{"formula": "magnesium incorporated at one Si lattice site 3.1 Å beneath the Si-terminated (111) surface of TiSi2 (C54)", "case": "lattice constants ordered a < b < c", "xc": "RPBE on rescaled rev-vdW-DF2 geometries", "remark": "the same calculation in rev-vdW-DF2 missed its lab check on pure metals; the clean surface is partly reconstructed", "substitution energy of Mg for Si relative to bulk Mg and bulk Si [eV]": 1.17, "ΔE_seg (this site minus the equivalent site at 4.4 Å depth) [eV]": -0.19}
{"formula": "In_Ir in the outermost atomic layer of Ir(111)", "xc": "rev-vdW-DF2", "remark": "this method missed its lab check on pure metals", "substitution energy E_sub with InH3 gas minus 3/2 H2 as the In reservoir and solid Ir as the Ir reservoir [eV]": -3.43, "ΔE_seg (this site minus the equivalent site at 4.4 Å depth) [eV]": -2.15}
{"formula": "K_W in a-W2N", "case": "mean across local environments, one per site", "xc": "DFT (r2SCAN)", "remark": "not checked against measurements; a learned potential made the glass; the glass settled further at some sites", "E_sub with μ_K and μ_W set to the bulk elements [eV]": 5.18}
{"formula": "substitutional Ti on one Si site 4.1 Å below the Si-terminated NbSi2(10-12) surface", "xc": "r²SCAN+rVV10 on rescaled rev-vdW-DF2 geometries", "remark": "the same calculation in rev-vdW-DF2 missed its lab check on pure metals", "substitution energy of Ti for Si relative to bulk Ti and bulk Si [eV]": 0.96}
{"formula": "single In_Rh defect on a site 2.2 Å under the stepped (211) surface of Rh", "xc": "rev-vdW-DF2", "remark": "this method missed its lab check on pure metals", "substitution energy E_sub with InH3 gas minus 3/2 H2 as the In reservoir and solid Rh as the Rh reservoir [eV]": -2.51, "ΔE_seg (this site minus the equivalent site at 4.5 Å depth) [eV]": -0.37}
{"formula": "N in place of one Si atom 0.6 Å below the Si-terminated hexagonal MoSi2(10-11) surface", "case": "off-site relaxation of N", "xc": "RPBE on rescaled rev-vdW-DF2 geometries", "remark": "the same calculation in rev-vdW-DF2 missed its lab check on pure metals; metastable, as a structure with a displaced host atom lies over 1 eV lower", "substitution energy E_sub with NH3 gas minus 3/2 H2 as the N reservoir and solid Si as the Si reservoir [eV]": 2.09, "ΔE_seg (this site minus the equivalent site at 4.5 Å depth) [eV]": -1.96}
{"formula": "single Sc-for-Si substitution 2.5 Å under the mixed Ni–Si termination of NiSi(111)", "case": "unit cell with b < a < c", "xc": "r²SCAN+rVV10 on rescaled rev-vdW-DF2 geometries", "remark": "the same calculation in rev-vdW-DF2 missed its lab check on pure metals", "substitution energy of Sc for Si relative to bulk Sc and bulk Si [eV]": -0.14, "ΔE_seg (this site minus the equivalent site at 4.9 Å depth) [eV]": -0.23}
{"formula": "single Ru dopant replacing a host atom 3.0 Å under the Mo(100) surface", "xc": "BEEF-vdW on rescaled rev-vdW-DF2 geometries", "remark": "the same calculation in rev-vdW-DF2 missed its lab check on pure metals", "substitution energy of Ru for Mo relative to bulk Ru and bulk Mo [eV]": 0.57, "ΔE_seg (this site minus the equivalent site at 4.6 Å depth) [eV]": 0.18}